Simulation summary

Formula, Symmetry, Theory, Magnetic moment [μ_B/atom]
Cs3Pd2Cl7, I4/mmm, r2SCAN+rVV10, 0.0